Crystal  Case  Method  Remark  pre-reaction HOMO level of the slab relative to E$_{vac}$ [eV]  E$_{LUMO}$ of the slab vs. vacuum (before the step) [eV]  Vacuum-referenced highest occupied level of the reacted slab once any volatile product has desorbed [eV]  Vacuum-aligned lowest empty level of the slab after reaction and purge of any gaseous product [eV]
clean GaN(11-20)  reaction Si2H6(g) → SiH3* + SiH3* (dissociative adsorption; SiH3 goes to the N atom and SiH3 to the Ga atom) at two bonded surface atoms (bare Ga and bare N), 1.14 nm² cell  r2SCAN+rVV10  its k-points omit Γ, so the gap may be too wide  -6.22  -3.12  -5.69  -3.05